DFT results

detailed balance with unit sticking on r2SCAN+rVV10//rev-vdW-DF2 predicts that the MoOF3 adsorbate on Mo(321) (remark: the same calculation in rev-vdW-DF2 missed its lab check on binding energies) has a log10 of the thermal desorption rate constant k_des in s⁻¹ at 200 °C of -41.9, a log10 of the thermal desorption rate constant k_des in s⁻¹ at 300 °C of -31.2 and a log10 of the thermal desorption rate constant k_des in s⁻¹ at 400 °C of -23.7. detailed balance with unit sticking on RPBE//rev-vdW-DF2 gives I2 adsorbed on Si-terminated tetragonal MoSi2(112) (remark: the same calculation in rev-vdW-DF2 missed its lab check on binding energies) a log10 of the thermal desorption rate constant k_des in s⁻¹ at 200 °C of 7.6, a log10 of the thermal desorption rate constant k_des in s⁻¹ at 300 °C of 8.9 and a log10 of the thermal desorption rate constant k_des in s⁻¹ at 400 °C of 9.8. detailed balance with unit sticking on r2SCAN+rVV10//rev-vdW-DF2 predicts that CFCOH adsorbed on Ru(0001) (remark: the same calculation in rev-vdW-DF2 missed its lab check on binding energies) has a log10 of the thermal desorption rate constant k_des in s⁻¹ at 200 °C of -32.2, a log10 of the thermal desorption rate constant k_des in s⁻¹ at 300 °C of -23.4 and a log10 of the thermal desorption rate constant k_des in s⁻¹ at 400 °C of -17.3.